crystal; space group; method; bulk modulus [GPa]
LaY5Al6; Immm, orthorhombic; r2SCAN; 63
Cs3Sn2Br7; I4/mmm, tetragonal; r²SCAN+rVV10; 19
LaY7O12; C2/c, monoclinic; r2SCAN; 145
AgZn3InS5; P1, triclinic; r2SCAN; 70
Ba2Pd2In3; C2/m; r2SCAN; 50
Nb4NiGa; P4/mcc, tetragonal; r2SCAN; 186
Nb2PtGa3; P63/mmc, hexagonal; r2SCAN; 185
YSc2Ru3; P4/mmm, tetragonal; r2SCAN; 139
ZnPdPt2O6; Cmmm, orthorhombic; r2SCAN; 216
YSc2AlS6; R3; r2SCAN; 88
Sr4Bi3; I-43d, cubic; r²SCAN+rVV10; 33
ZrNi2Ga3; P6/mmm; r2SCAN; 154
Ta3Mn7FeAl; P3m1, trigonal; r2SCAN; 133
SrAl2As2O7; R32; r2SCAN; 72
Y2RhAl8; P4/mmm; r2SCAN; 93
Sr5Ni2Bi; I4/mcm, tetragonal; r2SCAN; 28
DyHg3; P63/mmc, hexagonal; r2SCAN; 71
ScHfCu6; Pmm2, orthorhombic; r2SCAN; 136
LaNi4Si2; I4/mcm, tetragonal; r2SCAN; 160
TmMnGe; P-62m; r2SCAN; 86
Sr2CaSnN; P4/mmm, tetragonal; r²SCAN+rVV10; 51
Hf3P2; Pnma, orthorhombic; r2SCAN; 159
Sr2GaGe; Amm2, orthorhombic; r2SCAN; 38
HoRuSi; Pnma; r2SCAN; 144